DFT results

| crystal | space group | functional | result |
|---|---|---|---|
| Sr2RhSn | Amm2 | r2SCAN | magnetic moment per atom 0.00 μ_B/atom |
| N5 Ti4 | P-4m2, tetragonal | r2SCAN | shear modulus μ 71 GPa; Young's modulus (Y) 178 GPa |